First-principles data

InGaZnO4 (amorphous), one He atom, at one cell's lowest site, centred 2.27 Å from the nearest atom of the undisturbed glass, closest contact He to Ga 2.31 Å, at rest; r2SCAN+rVV10 (remark: a learned potential made the glass); Bader charge of He -0.03 e; largest displacement of an atom of the glass 0.08 Å; strain energy of the glass 0.02 eV
O vacancy near the SiO2/Si3N4 interface, 2.7 Å into the amorphous SiO2 from interface 1, at a site bonded to 2 Si; DFT-HSE06 (remark: one site in one model; this method missed its lab check); isotropic Si-29 hyperfine coupling of the atom with the most spin (charge state -1) -1283.5 MHz
CsCl-type RuAl bicrystal misoriented by 35.4° with Ru-for-Al substitution at its asymmetric Σ27 (1 -4 1)/(-11 -4 5) boundary, lowest arrangement found, 1.77 antisite atoms per nm²; LAK + Landauer transport (remark: the same calculation in r2SCAN missed its lab check on pure metals' clean boundaries; includes any change in the boundary's own structure; without spin, though a magnetic state lies lower); specific resistance added to the clean boundary's 0.24 fΩ m²
amorphous HfO2 surface with OH at an areal density of 6.7 nm⁻², O atom (bonded to H and C, and to Hf of the surface) of intact adsorbed iPrOH, coverage 0.84 per nm²; HSE06 ΔSCF on r2SCAN+rVV10 geometries (remark: not checked against measurements; one small patch, and a learned potential made the glass); core-level O 1s binding-energy shift (relative to O bonded to H and C in gaseous iPrOH) -0.65 eV
wurtzite GaN (No. 186), Pd diffusing interstitially, path: the lowest for long-range travel within one plane, charge +2; DFT-r2SCAN (remark: a change of spin could lower the barrier; a rival form or path lies close; the supercell may bias an open shell's anisotropy; not checked against measurements); lowest principal value of the saddle's elastic dipole less the ground state's orientation average (positive if it expands the crystal) 0.8 eV; middle principal value of the saddle's elastic dipole less the ground state's orientation average (positive if it expands the crystal) 4.4 eV; highest principal value of the saddle's elastic dipole less the ground state's orientation average (positive if it expands the crystal) 7.0 eV
wurtzite ZnO, S atom occupying an O lattice site, charge 0, atom: O with 4 Zn at 1.98 Å, 5.2 Å from the defect; DFT-r2SCAN; Bader charge of O (ground state) -1.28 e; change in the Bader charge of O (from the perfect crystal) -0.01 e
amorphous Si36N22C28H54 (SiCN:H, [H] = 39 at.%), reaction Si-CH3 + HF → Si-F + CH4 of one molecule with one Si-CH3 bond, mean over 3 typical bonds; r2SCAN+rVV10 (remark: this method missed its lab check on reaction energies; the glass is a bond-switching model); reaction energy (from the free gas and the empty glass, with the by-product removed to the gas, negative if favourable) -1.69 eV
surface dissociation step SiF4* + * → SiF3* + F* on Si/Ti-terminated Ti5Si3(0001); RPBE//rev-vdW-DF2 (remark: not checked against measurements; the program warned about an electronic state; its magnetic state may differ from rev-vdW-DF2's); reaction energy (each species adsorbed separately) -1.35 eV